The etch reaction FeF3(s) + 3 Hacac(g) → Fe(acac)3(g) + 3 HF(g) of crystalline FeF3 in R-3c was studied in RPBE//r²SCAN+rVV10 (remark: only r2SCAN+rVV10 has a lab check's verdict; another spin state is close in energy), where its net reaction energy per atom removed equals 1.08 eV.

The etch reaction ScF3(s) + 3 Htfac(g) → Sc(tfac)3(g) + 3 HF(g) (tfac = trifluoroacetylacetonate) of bulk ScF3 in Pm-3m was studied in r²SCAN+rVV10, where its net reaction energy per atom removed equals 2.33 eV.